Simulation summary

At the r²SCAN level, O4 Si1 Zn2 (No. 121) shows an electron density of states mass of 0.37 m_e, an effective density of conduction states at 300 K of 5.7e+18 per cm³, a distance to the next conduction band of 4.11 eV, a hole mass of 2.0 m_e, a hole density of states mass of 3.2 m_e and an effective density of valence states at 300 K of 1.4e+20 per cm³.